{"formula": "In-site W with added H close to the a-HfO₂/a-In₃GaZn₂O₈ interface", "case": "1.3 angstroms inside the In₃GaZn₂O₈ (amorphous) from interface 1", "xc": "hybrid DFT (HSE06)", "remark": "one site in one model; one charge is only metastable; the glass itself may hold the carrier; includes a wider rearrangement of the stack; its depth differs with its charge; this method missed its lab check", "thermodynamic charge-state transition energy (+4/+3) measured from the valence band top of amorphous In₃GaZn₂O₈ [eV]": 2.43, "thermodynamic charge-state transition energy (+3/+2) measured from the valence band top of amorphous In₃GaZn₂O₈ [eV]": 2.91, "thermodynamic charge-state transition energy (+3/+1) measured from the valence band top of amorphous In₃GaZn₂O₈ [eV]": 2.64}
{"formula": "an O vacancy with added 2 H near the interface of amorphous Al2O3 on amorphous In3GaZn2O8", "case": "5.2 Å into the amorphous Al2O3 from interface 1", "xc": "HISS", "remark": "one site in one model; a metastable level in HSE06; the same calculation in HSE06 missed its lab check", "thermodynamic charge-state transition energy (+1/0) measured from the valence band top of amorphous In₃GaZn₂O₈ [eV]": 2.07}